Calculated properties

At the r²SCAN+U level, LaCuZnFeO6 (space group Pc) shows an energy of formation of -1.77 eV/atom.
At the r²SCAN level, erbium cobalt boride (ErCo4B) (space group P6/mmm) shows an elastic constant (C11) of 264 GPa, an elastic constant (C12) of 120 GPa, an elastic constant (C13) of 115 GPa, an elastic constant (C33) of 330 GPa and an elastic constant (C44) of 76.4 GPa.
According to r²SCAN, calcium rhodium ruthenium oxide (CaRhRuO6) (space group P-31c) has a hole mass (in the ab plane) of 12 m_e and a hole mass (along c) of 5.2 m_e.
According to r²SCAN, Pb2RbP5O15 (space group Pc) has a distance to the next valence band of 0.03 eV.
At the r²SCAN+U level, Ce2SiO4Se (space group Pbcm) shows an energy above hull of 0.0 meV/atom and a density of 5.90 g/cm³. When it is measured, the density is 6.01 g/cm³ (orthorhombic, single crystal, 153 K, X-ray).
According to r²SCAN, palladium gallium antimonide (Pd6GaSb2) (space group P-62m) has a states at the Fermi level per eV per atom of its element (Pd 4d) of 0.11, a states at the Fermi level per eV per atom of its element (Ga 4s) of 0.020, a states at the Fermi level per eV per atom of its element (Ga 4p) of 0.11, a states at the Fermi level per eV per atom of its element (Sb 5s) of 0.061 and a states at the Fermi level per eV per atom of its element (Sb 5p) of 0.24.
At the r²SCAN level, Ti6BAs2 (space group P-62m) shows a states at the Fermi level of 0.35 per eV per atom.
According to r²SCAN, intermetallic Sr5Au2In (space group I4/mcm) has an energy of formation of -0.61 eV/atom.